Task: estimate the r²SCAN+U result for tetragonal MnF2 (P42/nmc).
Answer: mean electron mass 0.50 m_e

Task: estimate the DFT (r2SCAN) result for monoclinic Pb2InP3O11 (P21/c).
Answer: mean electron mass 3.10 m_e

Task: estimate the r²SCAN+U+rVV10 result for KCrSn2Br8 (P-1).
Answer: mean electron mass 2.50 m_e

Task: estimate the r²SCAN+U+rVV10 result for CsVBr3 (P63/mmc).
Answer: mean electron mass 4.40 m_e

Task: estimate the DFT (r2SCAN) result for cubic AuSbF6 (Fm-3m).
Answer: mean electron mass 0.51 m_e

Q: What does r²SCAN+rVV10 give for triclinic ScNiBaSe3 (P-1)?
A: The mean electron mass is 3.00 m_e.

Task: estimate the DFT (r2SCAN) result for trigonal AlCdAgF6 (P-31c).
Answer: mean electron mass 0.54 m_e

Task: estimate the r²SCAN+rVV10 result for triclinic C19H14O3 (P-1).
Answer: mean electron mass 4.70 m_e